CaRuGa2 (Pnma) was studied in DFT-r2SCAN, where its spectral reflectance R(λ) at 450 nm equals 44 %, its spectral reflectance R(λ) at 550 nm equals 44 %, its spectral reflectance R(λ) at 633 nm equals 45 % and its spectral reflectance R(λ) at 650 nm equals 45 %.
monoclinic La-Mg-Cu compound LaMgCu (C2/m, No. 12) was studied in DFT-r2SCAN, where its spectral reflectance R(λ) at 450 nm equals 54 %, its spectral reflectance R(λ) at 550 nm equals 61 %, its spectral reflectance R(λ) at 633 nm equals 59 % and its spectral reflectance R(λ) at 650 nm equals 59 %.
Within DFT-r2SCAN, Sc4Ir3Pt (R-3m) is found to have a spectral reflectance R(λ) at 450 nm of 27 %, a spectral reflectance R(λ) at 550 nm of 50 %, a spectral reflectance R(λ) at 633 nm of 61 % and a spectral reflectance R(λ) at 650 nm of 63 %.
Mg2IrAu (P4/mmm) was studied in DFT-r2SCAN, where its spectral reflectance R(λ) at 450 nm equals 56 %, its spectral reflectance R(λ) at 550 nm equals 62 %, its spectral reflectance R(λ) at 633 nm equals 66 % and its spectral reflectance R(λ) at 650 nm equals 67 %.